Calculated properties

Within PBEsol on HSE06 geometries, Ga_{Al}–Zr_{Al} in α-aluminum oxide (charge 0, spin 1/2, about C1 symmetry, nucleus: O with 2 Al at 1.82 to 1.86 Å, 1 Ga at 2.07 Å and 1 Zr at 2.19 Å, 2.19 Å from the atom with the most spin) (remark: this charge is never the stable one) is found to have an a_iso(¹⁷O) of -9.61 MHz, an axial component of the ¹⁷O hyperfine tensor, (A∥ − A_iso)/2 of -3.87 MHz, a ¹⁷O quadrupolar coupling constant CQ of 2.74 MHz and a site spin magnetisation (Voronoi-cell integration) of 0.044 electrons.
F on O's site next to Y on Hf's site in HfO2 (space group Pca21) (charge +1, spin 1/2, on the O site with 3 Hf at a mean 2.10 Å, about C1 symmetry, nucleus: O with 2 Hf at 2.12 to 2.17 Å, 1 Y at 2.36 Å and 1 O at 2.39 Å, with the most spin) was studied in r²SCAN on HSE06 geometries (remark: the electron may be partly the host's own; in a test radical the isotropic part was over 25% off the all-electron value), where its a_iso(¹⁷O) equals -77.7 MHz and its axial component of the ¹⁷O hyperfine tensor, (A∥ − A_iso)/2 equals -90.3 MHz.